SnSe2 (R-3m) / HSE06+D3(BJ) / theoretical E_g 1.0 eV; vs observed: SnSe2 (CdI2 type, P-3m1): band gap 0.97 eV (single crystal, 300 K, indirect, forbidden transitions, optical absorption edge)
Li2Si3O7 (Pbcm), +1.6% axial strain in the [100] direction / HSE06 / theoretical E_g 7.1 eV
NiAg2Cu2Al5 (Cm) / r2SCAN / ΔE_f -0.2 eV/atom
RuCoSi (P4/nmm), (001) in-plane biaxial strain of +3% / PBEsol / theoretical E_g 0.0 eV
Ti4W5 (P-3m1) / HSE06 / theoretical E_g 0.0 eV
CrO2Cl2 (P21), at p = 0.5 GPa / MS1 / theoretical minimum vertical band gap 2.676 eV
Mg2NbN3 (Cmce) / PBEsol / volume 12 Å³ per atom
Mg3MoN3 (Cmcm), (001) in-plane biaxial strain of +0.8% / rSCAN / DOS within ~0.4 eV of E_F 0.094 states/eV per atom
Al2NAs (Pmma) / BEEF-vdW / DOS within ~0.2 eV of E_F 0.020 states/eV per atom
C2CdN2 (P42/mnm) / rVV10 / hole effective mass (harmonic mean over directions) 1.115 m0
CuCo2Al3 (I4/mmm) / EAM (force field) / lowest Γ-point phonon frequency excluding acoustic modes (imaginary reported as negative) 63.50 1/cm
CH8N4O4S (P-1), at p = 0.5 GPa / rVV10 / volume 9 Å³ per atom
IrCu5 (P4/mmm) / PET-OMAD-S (machine-learned potential) / lowest Γ-point phonon frequency excluding acoustic modes (imaginary reported as negative) 79.65 1/cm
Sr2TiRuO6 (I4/mmm) / r2SCAN / unit-cell parameter a 5.539 Å / unit cell dimension c 7.825 Å / density ρ 5.812 g/cm³ / average nearest-neighbor distance 2.113 Å
CuBC4N4 (P-43m), (110) in-plane biaxial strain of +1% / HSE06+BSE / binding energy of the first direct exciton 1.619 eV / E_opt (first bright exciton) 3.337 eV / index of refraction at 589 nm (excitons included) 1.921
Cs4Pd2Te3Se (Cmc21), Cm site ordering, fraction of unlike pairs = 50% / r2SCAN+rVV10 / volume 36 Å³ per atom
Sc4SbTe3 (Pmmm) / r2SCAN / theoretical E_g 0.0 eV
Ga2AlPAs2 (Imm2) / rSCAN / theoretical minimum vertical band gap 1.789 eV
AlAsS4 (I-4) / PET-OMat-S (machine-learned potential) / VRH shear modulus G 9.21 GPa / Young's modulus (Voigt–Reuss–Hill average) 22.90 GPa / C11 30.30 GPa / C12 -2.13 GPa / C13 18.14 GPa / C33 30.02 GPa
Fe6Si (R-3m), at p = 2.5 GPa / PBEsol / volume 11 Å³ per atom
C13H12N2O2 (P-1) / HSE06+D3(BJ) / theoretical minimum vertical band gap 3.562 eV
Y2Sc2BiS3 (Cmmm) / PET-MAD-S 1.6 (machine-learned potential) / bulk elastic modulus 85 GPa
Ra2SrAl2As4 (C2/m), in the unit cell of Ba2SrAl2As4 / r2SCAN / theoretical E_g 0.5 eV
NbGeO4 (Cmmm) / PBEsol+SOC / DOS within ~0.2 eV of E_F 0.262 states/eV per atom